Computed values

r2SCAN+rVV10 gives dichlorobis(cyclopentadienyl)hafnium adsorbed on a full inhibitor layer of aniline (bound by aniline → C6H6N* + ½ H2; 2.0 per nm²), less one molecule per cell, on clean tungsten (110) surface (in-plane cell area 1.48 nm²) a d_min(Cl_molecule–W_surface) of 2.54 Å, a z(Hf, precursor) − z(top heavy atom, undisturbed layer) of 0.8 Å and a net QTAIM (Bader) charge of the adsorbed species of -0.49 e.